First-principles data

With PBEsol, we obtain for the (010) surface plane of PtSeTe (P2₁/m) (5.9 Å thin film) a DOS near EF (about ±0.2 eV) of 0.453 states/eV per atom.
With N12, we obtain for the (001) surface plane of La₃Ni₂Si₃ (Cmcm) (7.6 Å thin film) a DOS near EF (about ±0.2 eV) of 1.335 states/eV per atom.
With r2SCAN+SOC, we obtain for the (110) surface of LaYAgCu (F-43m) (5.1 Å film) a DOS near EF (about ±0.2 eV) of 1.196 states/eV per atom.
Calculations on BaZn2AlGe (I4mm) with BLYP yield a DOS near EF (about ±0.2 eV) of 0.334 states/eV per atom.
With LDA, we obtain for Y₂BiTe (R3̄m) a DOS near EF (about ±0.2 eV) of 0.449 states/eV per atom and a mean carrier speed at the Fermi energy of 6.080 10⁵ m/s.
Calculations on the (100) surface plane of Nb₂W₂Mo₃ (C2/m) (5.0 Å thin film) with vdW-DF-cx yield a DOS near EF (about ±0.2 eV) of 1.267 states/eV per atom.
With PBEsol, we obtain for the (001) surface plane of Ti₂ZnO (Cmcm) (8.2 Å thin film) a DOS near EF (about ±0.2 eV) of 0.689 states/eV per atom.
With r2SCAN, we obtain for the (110) surface plane of La₂H₅ (I4₁/amd) (5.8 Å thin film) a DOS near EF (about ±0.2 eV) of 0.330 states/eV per atom.
Calculations on the (100) surface of Ir3Ni (I4/mmm) (5.6 Å film) with HSE06 yield a DOS near EF (about ±0.2 eV) of 0.828 states/eV per atom.
Calculations on CoPdNi (C2/m) with r2SCAN-L yield a DOS near EF (about ±0.2 eV) of 0.909 states/eV per atom, a spin polarisation near the Fermi level of -70.54 % and a maximum local spin moment of 1.911 μ_B.
With r2SCAN, we obtain for the (010) surface of VCr (Cmmm) (10.4 Å film) a DOS near EF (about ±0.2 eV) of 0.930 states/eV per atom.
Calculations on TiCoAgAl (P4mm) with rVV10 yield a DOS near EF (about ±0.2 eV) of 0.928 states/eV per atom and a mean carrier speed at the Fermi energy of 2.379 10⁵ m/s.
With v2-sregTM, we obtain for Rh₂In₂Sn (P3̄m1) a DOS near EF (about ±0.2 eV) of 0.433 states/eV per atom.
With r2SCAN, we obtain for the (110) surface plane of YScIrNi (F4̄3m) (9.2 Å thin film) a DOS near EF (about ±0.2 eV) of 0.578 states/eV per atom.
With v2-sregTM, we obtain for SrAu₂Ga₂Sn (P3̄m1) a DOS near EF (about ±0.2 eV) of 0.366 states/eV per atom.
With r2SCAN, we obtain for FeRh₃Al₂ (P4/mmm) a DOS near EF (about ±0.2 eV) of 0.350 states/eV per atom, a spin polarisation near the Fermi level of -47.42 % and a maximum local spin moment of 3.450 μ_B.